reaction Ru(EtCp)2* → Ru(cyclo[C(CHCH3)CHCHCHCH])(EtCp)* + H* on Ru(0001) precovered with 7.5 O per nm², cell cross-section 1.59 nm^2 by harmonic transition-state theory on optB88-vdW//rev-vdW-DF2 (remark: the same calculation in rev-vdW-DF2 missed its lab check on clean surfaces' barriers; the barrier may be too high, as the path starts above the reactants' lowest state; any barrier to entering the layer is left out; may be too fast, as any rise to the separated fragments isn't counted) => log10 of the reaction probability per collision from the gas (300 °C, if the layer doesn't block it) -0.2
splitting of (CH3)2NNH2* into N(CH3)2* and NH2* on the (111) face of iridium with preadsorbed fluorine at 11.6 × 10¹⁴ cm⁻², slab cell with a surface area of 1.03 nm² by harmonic transition-state theory on r2SCAN+rVV10//rev-vdW-DF2 (remark: the same calculation in rev-vdW-DF2 missed its lab check on clean surfaces' barriers; any barrier to entering the layer is left out; may be too fast, as any rise to the separated fragments isn't counted) => log10 of the reaction probability per collision from the gas (300 °C, if the layer doesn't block it) 0.0
reaction TiBr4* → TiBr3* + Br* on Si-terminated C54-TiSi2(111) precovered with 8.8 Br per nm², cell cross-section 1.36 nm^2 by harmonic transition-state theory on optB88-vdW//rev-vdW-DF2 (remark: the same calculation in rev-vdW-DF2 missed its lab check on clean surfaces' barriers; the layer has a lower arrangement that the search missed; the barrier may be too high, as the path starts above the reactants' lowest state; the surface itself rearranges; the layer rearranges into a higher form than its reference, and a lower one may exist; the search may have missed a lower arrangement of the layer; may include a further rebuilding of the surface; the layer is metastable; DFT didn't follow the whole path; may be too fast, as any rise to the separated fragments isn't counted) => log10 of the reaction probability per collision from the gas (300 °C, if the layer doesn't block it) -24.2
*MoOCl$_4$ → *MoOCl$_3$ + *Cl on NH*-precovered Mo(110), 5.3 NH* nm⁻², cell cross-section 1.12 nm^2 by harmonic transition-state theory on r2SCAN+rVV10//rev-vdW-DF2 (remark: the same calculation in rev-vdW-DF2 missed its lab check on clean surfaces' barriers; the layer rearranges into a higher form than its reference, and a lower one may exist; no saddle, as the path falls straight to the products; may be too fast, as any rise to the separated fragments isn't counted) => log10 of the reaction probability per collision from the gas (300 °C, if the layer doesn't block it) 0.0